Calculated properties

Crystal	Method	Energy from the start [eV]
Si: silicon with 1 B and 1 H added, and 3 Si removed, structure 1498f8	r2SCAN	-1.91